Calculated properties

We ran G0W0@r2SCAN on CaBeP (P63/mmc, No. 194) (remark: a lower bound) and found that its G0W0 hole lifetime at 2 eV is 32.9 fs and its inelastic scattering length of holes at 2 eV in the G0W0 approximation is 13.4 nm.